Computed values

MgO [Fm-3m], F on O's site next to a vacancy of Mg, charge 0, spin 1/2, about C4v symmetry, nucleus: Mg with 6 O at 2.04 to 2.15 Å, 2.15 Å from the atom with the most spin, mean of 4 alike; r²SCAN on HSE06 geometries (remark: HSE06, which gave the structure, may spread the hole too far; the isotropic part lacks core polarization); isotropic part of the ²⁵Mg hyperfine tensor 2.03 MHz; anisotropic ²⁵Mg hyperfine coupling constant b (A∥ = a + 2b) -0.14 MHz